| formula | symmetry | case | functional | remark | result |
|---|---|---|---|---|---|
| HfMoC2 | P4/mmm | at the lattice parameters of HfTiC2 | revTPSS | - | N(E) within ~0.2 eV of EF 0.398 states/eV per atom; mean Fermi speed 6.659 10⁵ m/s |
| copper gallium sulfide | P4/mmm | +2% [001] uniaxial strain | PBEsol | - | N(E) within ~0.2 eV of EF 0.379 states/eV per atom; mean Fermi speed 6.934 10⁵ m/s; energy relative to the unstrained structure 3.155 meV per atom; longitudinal stress in uniaxial tension (+) or compression (−) 3.145 GPa |
| Ni3Pt | Pm-3m | at the lattice parameters of Ni3Fe | PW91 | - | N(E) within ~0.2 eV of EF 1.563 states/eV per atom; electron spin polarization in an energy window around EF -47.84 %; maximum spin magnetic moment on a single atom 0.546 μ_B |
| Ir5Ni2Pt | Pm | at a pressure of 6 GPa | r2SCAN | - | N(E) within ~0.2 eV of EF 1.258 states/eV per atom |
| Cu3Zn2S5 | I4/mmm | - | LDA | - | N(E) within ~0.2 eV of EF 0.437 states/eV per atom |
| magnesium plumbide | Fm-3m | (001)-plane biaxial strain: +1.5% | PBEsol | doubtful: the k-mesh, or the interpolation on it, may be too coarse | N(E) within ~0.2 eV of EF 0.119 states/eV per atom |
| AgLiO | P6_3/mmc | - | SCAN | doubtful | N(E) within ~0.2 eV of EF 0.104 states/eV per atom |
| Co2Ag3Cu | P2/m | [100], [010] shear strain component = +0.75% | PBEsol | - | N(E) within ~0.2 eV of EF 0.919 states/eV per atom; electron spin polarization in an energy window around EF -67.21 %; maximum spin magnetic moment on a single atom 1.720 μ_B; energy relative to the unstrained structure 0.134 meV per atom; shear stress 0.415 GPa |
| ZrMo3N4 | C2/m | - | PBEsol | - | N(E) within ~0.2 eV of EF 0.510 states/eV per atom |
| NbCrAlC | P-6m2 | (11-20)-plane biaxial strain: +0.8% | r2SCAN | - | N(E) within ~0.2 eV of EF 0.618 states/eV per atom; energy relative to the unstrained structure 1.888 meV per atom; ⟨σ∥⟩ (tension positive) 3.038 GPa |
| AgBSi | P6_3/mmc | - | rev-vdW-DF2 | - | N(E) within ~0.2 eV of EF 0.144 states/eV per atom |
| ZrN | P63/mmc | +0.75% biaxial strain in the (10-10) plane | PBE | - | N(E) within ~0.2 eV of EF 0.285 states/eV per atom; energy relative to the unstrained structure 2.170 meV per atom; ⟨σ∥⟩ (tension positive) 3.884 GPa |
| ordered Si0.5Sn0.5 | Pm-3m | - | LDA | - | N(E) within ~0.2 eV of EF 0.514 states/eV per atom; mean Fermi speed 14.74 10⁵ m/s; total energy with respect to the I-4m2 structure 105.8 meV per atom |
| SbGa2AlN4 | P-42m | - | PBEsol | - | N(E) within ~0.2 eV of EF 0.274 states/eV per atom |
| HfZrNb2N4 | Pmm2 | +2% biaxial strain parallel to (001), zero out-of-plane strain | PBEsol | - | N(E) within ~0.2 eV of EF 0.441 states/eV per atom; energy relative to the unstrained structure 18.84 meV per atom; ⟨σ∥⟩ (tension positive) 13.41 GPa |
| AlBP2 | C2/m | - | PBE | doubtful | N(E) within ~0.2 eV of EF 0.039 states/eV per atom |
| WMoCSi | P3m1 | - | LDA | - | N(E) within ~0.2 eV of EF 0.344 states/eV per atom; mean Fermi speed 4.497 10⁵ m/s |
| CoPSe3 | R-3 | at a pressure of 4 GPa | r2SCAN | - | N(E) within ~0.2 eV of EF 0.374 states/eV per atom |
| RhCd2 | P4/mmm | (001)-plane biaxial strain: -0.8% | PBEsol | - | N(E) within ~0.2 eV of EF 0.339 states/eV per atom; mean Fermi speed 7.734 10⁵ m/s; energy relative to the unstrained structure 1.510 meV per atom; ⟨σ∥⟩ (tension positive) -1.167 GPa |
| TaReS4 | P-6m2 | - | revPBE | - | N(E) within ~0.2 eV of EF 0.723 states/eV per atom |
| Ti3Hg | Pm-3m | - | r2SCAN | - | N(E) within ~0.2 eV of EF 1.213 states/eV per atom; mean Fermi speed 2.251 10⁵ m/s; GH 54.48 GPa; isotropic Young's modulus in the Voigt–Reuss–Hill (VRH) scheme 142.7 GPa; elastic modulus C11 181.5 GPa; elastic modulus C12 96.72 GPa |
| CdSnO2 | P4/nmm | - | SCAN | - | N(E) within ~0.2 eV of EF 0.169 states/eV per atom |
| LiCd | Fd-3m | at the lattice parameters of LiAl | WC | - | N(E) within ~0.2 eV of EF 0.295 states/eV per atom; mean Fermi speed 11.07 10⁵ m/s |
| iron selenide | - | isolated sheet, both in-plane lattice constants changed by +1% | LDA | doubtful | N(E) within ~0.2 eV of EF 0.664 states/eV per atom; energy relative to the unstrained structure 2.002 meV per atom; mean in-plane 2D stress (positive = tensile) 0.873 N/m |